First-principles data

Calculations on mobile electrons in CsCl-type RuSi with r2SCAN+SOC (remark: The undoped crystal's own electrons and holes change the coefficient by 10 μV/K or more up to 10²¹ per cm³ at 300 K, up to 10²¹ at 600 K and up to 10²¹ at 900 K, and the second set's often at heavier doping and lower temperature too. Those values hang on the overlap, and on giving electrons and holes the same relaxation time. HSE06 gives these bands no gap) yield an absolute Seebeck coefficient S(T = 600 K) at doping level N = 1e+18 cm⁻³ of -11 μV K⁻¹, an absolute Seebeck coefficient S(T = 600 K) at doping level N = 1e+19 cm⁻³ of -11 μV K⁻¹, an absolute Seebeck coefficient S(T = 600 K) at doping level N = 1e+20 cm⁻³ of -11 μV K⁻¹ and an absolute Seebeck coefficient S(T = 600 K) at doping level N = 1e+21 cm⁻³ of -9 μV K⁻¹.

Calculations on p-type carriers in O₃ScY in #194 with HSE06+SOC yield an absolute Seebeck coefficient S(T = 600 K) at doping level N = 1e+18 cm⁻³ of 751 μV K⁻¹, an absolute Seebeck coefficient S(T = 600 K) at doping level N = 1e+19 cm⁻³ of 554 μV K⁻¹, an absolute Seebeck coefficient S(T = 600 K) at doping level N = 1e+20 cm⁻³ of 359 μV K⁻¹ and an absolute Seebeck coefficient S(T = 600 K) at doping level N = 1e+21 cm⁻³ of 189 μV K⁻¹.

Calculations on p-type carriers in F₈In₂Zn₃ in #12 with HSE06+SOC yield an absolute Seebeck coefficient S(T = 600 K) at doping level N = 1e+18 cm⁻³ of 670 μV K⁻¹, an absolute Seebeck coefficient S(T = 600 K) at doping level N = 1e+19 cm⁻³ of 471 μV K⁻¹, an absolute Seebeck coefficient S(T = 600 K) at doping level N = 1e+20 cm⁻³ of 275 μV K⁻¹ and an absolute Seebeck coefficient S(T = 600 K) at doping level N = 1e+21 cm⁻³ of 98 μV K⁻¹.

With r2SCAN+SOC, we obtain for mobile electrons in GePdS₃ in #12 an absolute Seebeck coefficient S(T = 600 K) at doping level N = 1e+18 cm⁻³ of -616 μV K⁻¹, an absolute Seebeck coefficient S(T = 600 K) at doping level N = 1e+19 cm⁻³ of -419 μV K⁻¹, an absolute Seebeck coefficient S(T = 600 K) at doping level N = 1e+20 cm⁻³ of -233 μV K⁻¹ and an absolute Seebeck coefficient S(T = 600 K) at doping level N = 1e+21 cm⁻³ of -103 μV K⁻¹.